DFT results

r²SCAN predicts that chlorine trapped by the aluminum vacancy in nickel monoaluminide (NiAl) in Pm-3m (Cl next to 8 Ni and 5 Al) has a d_min(Cl-Ni) of 2.37 Å, a d_min(Cl-Al) of 2.54 Å and a Cl–vacancy distance (vacancy on the nearest ideal Al site) of 0.43 Å.